Calculated properties

Task: estimate the r2SCAN on r2SCAN+rVV10 geometries result for a surface Ru atom (bonded to 9 Ru, and to Si and Cl of the adsorbate; 0.2 Å above the adsorbate-free surface's top heavy atom; one of 3 alike) beside reacted Si2Cl6 (split into ClSi (on Ru), 3 × Cl (on Ru) and Cl2Si (on Ru)) on adsorbate-free Ru(0001) (coverage = 0.99/nm2) (remark: other products may be lower).
Answer: ground-state Bader charge of Ru -0.04 e, Bader charge on core-ionised Ru, counting the hole's positive charge -0.30 e and highest minus lowest initial-state Ru 3d5/2 core-level shift (CLS) among like atoms 0.19 eV